Formula & Space group & Functional & DOS within ~0.2 eV of EF [states/eV per atom] \\
\hline
Ga₂NAs & R3m, No. 160 & PBEsol & 0.127 \\